At the SevenNet-l3i5 (machine-learned potential) level, Cs1 F6 Ge1 Li1 (P312) ((0001) in-plane biaxial strain of +3%) (remark: without LO-TO splitting) shows a top zone-centre optical mode of 556 cm^-1. At the PET-OMat-S (machine-learned potential) level, LaYAuPd intermetallic (F-43m) (remark: without LO-TO splitting) shows a top zone-centre optical mode of 126 cm^-1. According to PET-OMat-S (machine-learned potential), TaW2Ru intermetallic (F-43m) (remark: without LO-TO splitting) has a top zone-centre optical mode of 188 cm^-1. According to HISS, ScLaPt2Al2 intermetallic (P-3m1) (remark: without LO-TO splitting) has a top zone-centre optical mode of 330 cm^-1. According to PET-OMat-S (machine-learned potential), BeO (Pm-3n) (at 10 GPa) (remark: without LO-TO splitting) has a top zone-centre optical mode of 1072 cm^-1. When BeO (bromellite, P63mc) at ambient pressure is measured, the highest zone-centre phonon is 1097 cm⁻¹ (Raman). At the optPBE-vdW level, mercury lead selenide (Hg3Pb2Se5) (R3m) (remark: without LO-TO splitting) shows a top zone-centre optical mode of 159 cm^-1. At the DFT-PBEsol level, calcium cadmium aluminum oxide (CaCdAl8O14) (C2) (+1.5% uniaxial deformation along [010], cell otherwise fixed) (remark: without LO-TO splitting) shows a top zone-centre optical mode of 889 cm^-1. At the DFT-PBEsol level, Hg5 Se2 Te4 Zn1 (Cm) (external pressure of 2 GPa) (remark: without LO-TO splitting) shows a top zone-centre optical mode of 185 cm^-1. At the DFT (r2SCAN) level, Ti4Fe intermetallic (I4/m) (external pressure of 6 GPa) (remark: without LO-TO splitting) shows a top zone-centre optical mode of 300 cm^-1. At the r2SCAN+D3(BJ) level, C2 Nb4 S1 Se1 Te2 (Cm) (+1.5% biaxial (100) strain at constant perpendicular cell length) (remark: without LO-TO splitting) shows a top zone-centre optical mode of 570 cm^-1. According to PET-OMAD-S (machine-learned potential), Al5P3Sb2 (I-4m2) (remark: without LO-TO splitting) has a top zone-centre optical mode of 416 cm^-1. According to DFT-PBEsol, LiLuPdSn (F-43m) (remark: without LO-TO splitting) has a top zone-centre optical mode of 352 cm^-1.